Calculated properties

DFT-LDA run on Sn2OFBr in Cmme, (1 1 0) facet, 7.7 Å slab finished: ionization energy = 5.24 eV
HSE06 hybrid DFT run on MnNi2Zn in I4/mmm, (1 0 0) facet, 7.5 Å slab finished: maximum spin magnetic moment on a single atom = 4.237 Bohr magnetons
HSE06 hybrid DFT run on KMnF6 in R-3m finished: maximum spin magnetic moment on a single atom = 2.433 Bohr magnetons
HSE06 hybrid DFT run on Ba2Ag2NiO2Se2 in I4/mmm, As_{Se}, 1 out of 8 finished: electronic density of states near the Fermi level (within about 0.4 eV) = 0.121 states/eV per atom, net μ_spin per cell = 8.054 Bohr magnetons, maximum spin magnetic moment on a single atom = 1.739 Bohr magnetons
HSE06 hybrid DFT run on Ti2Ga in Cmcm, Zr_{Ti} (next to 4 Ga and 8 Ti), 1 out of 24 finished: electronic density of states near the Fermi level (within about 0.4 eV) = 0.587 states/eV per atom
DFT-LDA run on HfZrBiSb in P-3m1, (11-20) facet, 8.2 Å slab finished: electronic density of states near the Fermi level (within about 0.2 eV) = 0.757 states/eV per atom
GGA-PBEsol run on Rh2Cu5 in C2/c finished: formation energy from the elements = 0.08 eV per atom
rVV10 run on Mo6MnTe6 in C2/m (remark: not the ground state) finished: electronic density of states near the Fermi level (within about 0.4 eV) = 0.266 states/eV per atom, spin polarization around the Fermi energy = -20.69 %, maximum spin magnetic moment on a single atom = 4.154 Bohr magnetons
HSE12s run on Bi4S5Se in C2/m, (0 1 0) facet, 4.0 Å slab finished: EA = 4.06 eV
PET-OMat-S (machine-learned potential) run on beta-plumbous oxide, Ta_{Pb}, 1 out of 16 (remark: doubtful: it includes the strain energy of another functional's geometry) finished: energy of substitution = -1.35 eV
rVV10 run on TaW2S3Se3 in Cm, two-dimensional structure, 1 layer thick finished: electronic density of states near the Fermi level (within about 0.2 eV) = 0.379 states/eV per atom
r2SCAN+rVV10 run on VIr3 in Pm-3m finished: electronic density of states near the Fermi level (within about 0.4 eV) = 0.578 states/eV per atom